Calculated properties

* monoclinic Zn(IO₃)₂ (zinc iodate) (P2₁): r2SCAN+U+rVV10 E_form -0.7 eV atom⁻¹
* trigonal Ba₃In₂WO₉ (P3̄m1): r2SCAN+rVV10 E_form -2.7 eV atom⁻¹
* Pm5Cu6 (Cmmm): r2SCAN E_form -0.2 eV atom⁻¹
* monoclinic Bi₂O₂(SO₄) (C2/c): r2SCAN+rVV10 E_form -1.6 eV atom⁻¹
* orthorhombic Fe₅Co₆Si (Immm): r2SCAN E_form -0.3 eV atom⁻¹
* orthorhombic TlAsO₂ (Pbcm): r2SCAN E_form -1.1 eV atom⁻¹
* cubic TiCoRuGa (F4̄3m): r2SCAN E_form -0.6 eV atom⁻¹
* tetragonal Li₆Si₂O₇ (lithium pyrosilicate) (P4̄2₁m): r2SCAN E_form -2.6 eV atom⁻¹